First-principles data

single Hf adatom on a freestanding 1T-HfSe2 monolayer
functional: dielectric-dependent range-separated hybrid r2SCAN
remark: a further charge may be stable; a charge is only barely stable
highest stable charge state: 2 e
minimum stable defect charge q_min: -2 e